DFT results

| crystal | symmetry | system | functional | surface energy γ [J/m2] |
|---|---|---|---|---|
| SrMg24Zn3Ni4O32 | I4/mmm, No. 139 | (100)-oriented surface | r2SCAN+U | 0.98 |
| Hf5Al3C | P63/mcm, No. 193 | (21-30)-oriented surface | r2SCAN meta-GGA | 2.05 |